Computed values

Task: estimate the r2SCAN+rVV10 result for Zr₂MnLi₂I₁₂ [P3̄1m, no. 162].
Answer: density ρ 4.86 g/cm³, decomposition energy ΔEd (compound minus competing phases) 34 meV per atom and cohesive energy per atom 3.19 eV atom⁻¹

Task: estimate the r2SCAN result for Ti₄BaS₈ [R3̄m, no. 166].
Answer: density ρ 3.10 g/cm³, decomposition energy ΔEd (compound minus competing phases) -10 meV per atom, cohesive energy per atom 5.16 eV atom⁻¹ and density of states at the Fermi level 0.46 per eV per atom

Q: What does r2SCAN give for Bi₃KO₄I₂ [Amm2, no. 38]?
A: The density ρ is 7.15 g/cm³, the decomposition energy ΔEd (compound minus competing phases) is 17 meV per atom and the cohesive energy per atom is 3.48 eV atom⁻¹.

Q: What does r2SCAN give for RhAgS₂ [R3̄m, no. 166]?
A: The density ρ is 5.91 g/cm³, the decomposition energy ΔEd (compound minus competing phases) is -27 meV per atom and the cohesive energy per atom is 4.02 eV atom⁻¹.

Task: estimate the r2SCAN+rVV10 result for Bi₂Au₃Na₂K [R3̄m, no. 166].
Answer: density ρ 8.54 g/cm³, decomposition energy ΔEd (compound minus competing phases) 3 meV per atom, cohesive energy per atom 2.83 eV atom⁻¹ and density of states at the Fermi level 0.01 per eV per atom

Task: estimate the r2SCAN result for MgS2 [P-421m].
Answer: density ρ 2.37 g/cm³, decomposition energy ΔEd (compound minus competing phases) 203 meV per atom and cohesive energy per atom 3.46 eV atom⁻¹

Q: What does r2SCAN+rVV10 give for NbBS [P-3m1]?
A: The density ρ is 5.33 g/cm³, the cohesive energy per atom is 6.44 eV atom⁻¹ and the density of states at the Fermi level is 0.20 per eV per atom.

Q: What does PBEsol give for Al₂PdMo₂B₂ [Cmmm, no. 65]?
A: The density ρ is 7.51 g/cm³ and the density of states at the Fermi level is 0.31 per eV per atom.

Task: estimate the r2SCAN result for TiMnFeCo [F-43m].
Answer: density ρ 7.22 g/cm³, cohesive energy per atom 4.49 eV atom⁻¹ and density of states at the Fermi level 0.792 per eV per atom

Q: What does r2SCAN give for AcGe₃ [P6₃/mmc, no. 194]?
A: The density ρ is 7.82 g/cm³, the decomposition energy ΔEd (compound minus competing phases) is 87 meV per atom, the cohesive energy per atom is 4.24 eV atom⁻¹ and the density of states at the Fermi level is 0.41 per eV per atom.

Q: What does r2SCAN+rVV10 give for ScHSe [P6̄m2, no. 187]?
A: The density ρ is 5.03 g/cm³, the decomposition energy ΔEd (compound minus competing phases) is -74 meV per atom and the cohesive energy per atom is 4.54 eV atom⁻¹.

Task: estimate the HSE06 result for Ag₂ThAs₂ [P6₃/mmc, no. 194].
Answer: density ρ 8.66 g/cm³ and decomposition energy ΔEd (compound minus competing phases) 114 meV per atom

Q: What does r2SCAN give for Na₂KB₃O₆ [P1, no. 1]?
A: The density ρ is 2.47 g/cm³, the decomposition energy ΔEd (compound minus competing phases) is 22 meV per atom and the cohesive energy per atom is 5.64 eV atom⁻¹.

Q: What does rev-vdW-DF2 give for In₂Mg₃As₄ [P4̄3m, no. 215]?
A: The density ρ is 4.08 g/cm³, the decomposition energy ΔEd (compound minus competing phases) is 231 meV per atom and the density of states at the Fermi level is 0.40 per eV per atom.

Task: estimate the r2SCAN+rVV10 result for CdBaSbF [P4/nmm, no. 129].
Answer: density ρ 6.36 g/cm³, decomposition energy ΔEd (compound minus competing phases) -37 meV per atom and cohesive energy per atom 3.86 eV atom⁻¹

Q: What does r2SCAN+rVV10 give for Bi2TeI [R-3m]?
A: The density ρ is 7.38 g/cm³, the decomposition energy ΔEd (compound minus competing phases) is 8 meV per atom, the cohesive energy per atom is 2.54 eV atom⁻¹ and the density of states at the Fermi level is 0.01 per eV per atom.

Q: What does r2SCAN+rVV10 give for Sn₃RbAs₃ [Pnma, no. 62]?
A: The density ρ is 5.28 g/cm³, the decomposition energy ΔEd (compound minus competing phases) is -47 meV per atom and the cohesive energy per atom is 3.25 eV atom⁻¹.

Measurements on SnBr2 (Pnma) find a density of 4.92 g/cm³.
Q: What does optB86b-vdW give for SnBr₂ (tin dibromide) [Pnma, no. 62]?
A: The density ρ is 5.01 g/cm³ and the decomposition energy ΔEd (compound minus competing phases) is -277 meV per atom.

Q: What does rev-vdW-DF2 give for AsBrCl₄ [P4̄3m, no. 215]?
A: The density ρ is 2.40 g/cm³ and the decomposition energy ΔEd (compound minus competing phases) is 113 meV per atom.

Task: estimate the r2SCAN result for Ir₂ThGe₂ [P4/nmm, no. 129].
Answer: density ρ 13.78 g/cm³, decomposition energy ΔEd (compound minus competing phases) -79 meV per atom, cohesive energy per atom 6.48 eV atom⁻¹ and density of states at the Fermi level 0.55 per eV per atom

Q: What does r2SCAN give for SrTi2N3 [Immm]?
A: The density ρ is 4.96 g/cm³, the decomposition energy ΔEd (compound minus competing phases) is 45 meV per atom and the density of states at the Fermi level is 0.36 per eV per atom.

Q: What does r2SCAN give for ThCeN₂Te [I4mm, no. 107]?
A: The density ρ is 8.21 g/cm³, the decomposition energy ΔEd (compound minus competing phases) is 5 meV per atom and the cohesive energy per atom is 6.29 eV atom⁻¹.

Task: estimate the r2SCAN+rVV10 result for ZrIn₂Br₆ [R3̄, no. 148].
Answer: density ρ 4.64 g/cm³, decomposition energy ΔEd (compound minus competing phases) 6 meV per atom and cohesive energy per atom 3.48 eV atom⁻¹

Q: What does r2SCAN+rVV10 give for ThAs2 [Pnma]?
A: The density ρ is 8.81 g/cm³, the decomposition energy ΔEd (compound minus competing phases) is -19 meV per atom, the cohesive energy per atom is 5.39 eV atom⁻¹ and the density of states at the Fermi level is 0.06 per eV per atom.